Simulation summary

| compound | symmetry | system | method | remark | result | lab value |
|---|---|---|---|---|---|---|
| CoSnCl5F | No. 1 | - | DFT-PBEsol | - | density 3.723 g/cm³; mean distance to the nearest neighbour 2.254 Å; lattice constant a 5.939 Å; lattice constant b 5.969 Å; lattice constant c 6.304 Å; mean distance from F to its 2 nearest neighbours 2.090 Å | - |
| TaCoNi | No. 74 | - | DFT-r2SCAN | - | density 13.26 g/cm³; mean distance to the nearest neighbour 2.485 Å; lattice constant a 4.677 Å; lattice constant b 4.772 Å; lattice constant c 6.700 Å; mean distance from Co to its 6 nearest neighbours 2.372 Å | - |
| Li2ScBS4 | No. 82 | - | DFT-HSE06 | - | density 2.167 g/cm³; mean distance to the nearest neighbour 2.137 Å; lattice constant a 5.492 Å; lattice constant c 10.05 Å; mean distance from the Sc site to its 4 nearest neighbours 2.444 Å | - |
| ordered SrSe0.5S2.5 | No. 1 | - | DFT-r2SCAN | - | density 3.350 g/cm³; mean distance to the nearest neighbour 2.368 Å; lattice constant a 5.240 Å; lattice constant b 5.591 Å; lattice constant c 7.050 Å; mean distance from Se to its nearest neighbour 2.228 Å | - |
| SrLaAg2P2 | No. 164 | - | DFT-r2SCAN | - | density 6.072 g/cm³; mean distance to the nearest neighbour 2.761 Å; lattice constant a 4.352 Å; lattice constant c 8.407 Å; mean distance from the Ag site to its 3 nearest neighbours 2.513 Å | - |
| In4AlP2Sb3 | No. 160 | - | DFT-r2SCAN | - | density 5.039 g/cm³; mean distance to the nearest neighbour 2.626 Å; lattice constant a 4.399 Å; lattice constant c 53.88 Å; mean distance from the Al site to its first shell of neighbours 2.365 Å | - |
| RbScC2O6 | No. 148 | - | DFT-r2SCAN | - | density 3.065 g/cm³; mean distance to the nearest neighbour 1.528 Å; lattice constant a 5.099 Å; lattice constant c 18.08 Å; mean distance from the Sc site to its 6 nearest neighbours 2.089 Å | - |
| V5Fe3 | No. 65 | - | DFT-r2SCAN | doubtful: the cells may be in different spin or electronic states, so their differences needn't come from the stated change | density 6.871 g/cm³; mean distance to the nearest neighbour 2.542 Å; lattice constant a 5.873 Å; lattice constant b 8.329 Å; lattice constant c 4.172 Å; mean distance from Fe to its 8 nearest neighbours 2.549 Å | - |
| SnPbScI7 | No. 8 | - | DFT-r2SCAN | - | density 5.123 g/cm³; mean distance to the nearest neighbour 3.028 Å; lattice constant a 14.91 Å; lattice constant b 4.292 Å; lattice constant c 13.50 Å; β of the conventional cell 109.1 ° | - |
| Ti3Cd | No. 194 | - | DFT-r2SCAN | - | density 5.978 g/cm³; mean distance to the nearest neighbour 2.915 Å; lattice constant a 5.841 Å; lattice constant c 4.814 Å; mean distance from the Cd site to its 12 nearest neighbours 2.931 Å | - |
| B1 InP | - | -0.5% biaxial strain in the (110) plane | DFT-r2SCAN | - | density 5.872 g/cm³; mean distance to the nearest neighbour 2.734 Å; shortest distance from P to its first shell of neighbours 2.734 Å; longest distance from P to its first shell of neighbours 2.746 Å; strain normal to the (110) plane 0.377 % | unstrained InP (F-43m): density 4.81 g/cm³ |
| ordered In0.75Al0.25N | No. 38 | - | DFT-r2SCAN | - | density 6.251 g/cm³; mean distance to the nearest neighbour 2.020 Å; lattice constant a 3.412 Å; lattice constant b 6.858 Å; lattice constant c 9.704 Å; mean distance from the N site to its 4 nearest neighbours 2.101 Å | - |